{"formula": "Ga₄Al₂P₄SbAs", "sg": "Cmmm", "xc": "SevenNet-l3i5 (machine-learned potential)", "remark": "doubtful: the cell and its end members may not have kept one structure", "energy of mixing from Ga2AlP2As and Ga2AlP2Sb in the I4/mmm structure [meV/atom]": 10.27}